Calculated properties

interstitial H at the coincidence interface of NiAl(110) with Ta-terminated WC-type TaN(0001), one solute atom per 1.51 nm², matched at 13:20 surface cells, rotated by 16.1°, TaN strained by 1.5% and -0.6% / r2SCAN meta-GGA (remark: not checked against measurements; an idealized interface, with no sites tried inside the TaN; the host has moments that may be an artifact; the conductor would break within itself first) / free-surface segregation energy (interstitial, bulk NiAl reference, solute on the NiAl fracture face, negative = binding) -1.20 eV